DFT results

r2SCAN meta-GGA predicts that the Vac_In^{×} defect (site 2 of 2) in monoclinic In2GaBP4 (Pm) (cell size N_atoms = 32) has a mean outward shift of the defect site's first shell of neighbours of -0.522 Å and a largest shift of a host atom of 1.716 Å. r2SCAN meta-GGA predicts that the Vac_Ni^{×} defect (site 2 of 2) in monoclinic Ni3Se4O10Cl2 (C2/m) (cell size N_atoms = 38) (remark: not the ground state) has a mean outward shift of the defect site's first shell of neighbours of 0.188 Å and a largest shift of a host atom of 0.277 Å. r2SCAN meta-GGA predicts that the Vac_S^{×} defect (next to 4 Ca and 1 Sn) in orthorhombic Ca2SnS4 (Pbam) (cell size N_atoms = 28) has a mean outward shift of the defect site's first shell of neighbours of 0.018 Å and a largest shift of a host atom of 0.293 Å. r2SCAN+rVV10 predicts that the W_Se^{×} defect (site 3 of 3) in monoclinic W3VS5Se3 (Pm) (cell size N_atoms = 24) has a mean outward shift of the defect site's first shell of neighbours of -0.072 Å and a largest shift of a host atom of 0.237 Å. HSE06 hybrid DFT predicts that the Vac_O^{×} defect (site 1 of 3) in monoclinic SrSnO3 (P2_1/m) (cell size N_atoms = 30) has a mean outward shift of the defect site's first shell of neighbours of -0.210 Å and a largest shift of a host atom of 0.299 Å. r2SCAN meta-GGA gives the Va_O^{×} defect (site 1 of 4) in monoclinic Mg2V2O7 (C2/c) (cell size N_atoms = 44) a mean outward shift of the defect site's first shell of neighbours of -0.203 Å and a largest shift of a host atom of 0.363 Å. r2SCAN meta-GGA predicts that a neutral Al-on-V antisite in V2Al3 (C2/m) (30-atom cell) has a mean outward shift of the defect site's first shell of neighbours of 0.040 Å and a largest shift of a host atom of 0.184 Å. DFT (PBEsol) predicts that the Vac_Al^{×} defect (site 3 of 6) in triclinic Al3As2Sb (P1) (cell size N_atoms = 24) has a mean outward shift of the defect site's first shell of neighbours of -0.243 Å and a largest shift of a host atom of 0.635 Å. r2SCAN meta-GGA predicts that a neutral Ti-on-Al antisite in Ti2Al (P63/mmc) (36-atom cell) has a mean outward shift of the defect site's first shell of neighbours of 0.018 Å and a largest shift of a host atom of 0.042 Å. r2SCAN meta-GGA gives a neutral Te vacancy (next to 2 Hg, 1 Pb and 3 Sn) in Pb2Sn3HgTe6 (P-1) (36-atom cell) a mean outward shift of the defect site's first shell of neighbours of -0.446 Å and a largest shift of a host atom of 3.135 Å. r2SCAN meta-GGA predicts that the Vac_Sc^{×} defect (site 3 of 3) in triclinic Sc5O2 (P-1) (cell size N_atoms = 28) has a mean outward shift of the defect site's first shell of neighbours of 0.188 Å and a largest shift of a host atom of 0.242 Å. r2SCAN meta-GGA gives the Vac_P^{×} defect (9-fold site) in hexagonal YRu6P4 (P-6m2) (cell size N_atoms = 33) a mean outward shift of the defect site's first shell of neighbours of -0.091 Å and a largest shift of a host atom of 0.255 Å.